When Rb2PbO3 (space group Cmc21) is calculated with r2SCAN, the energy of formation is -1.35 eV per atom.

When CsLi(ClO4)2 (space group C2) is calculated with HSE06, the energy of formation is -0.60 eV per atom.

When MgZnTiO4 (space group Imma) is calculated with r2SCAN, the energy of formation is -2.77 eV per atom.

We ran r2SCAN on MgVSiO4 (space group Pnma) and found that its energy of formation is -2.84 eV per atom.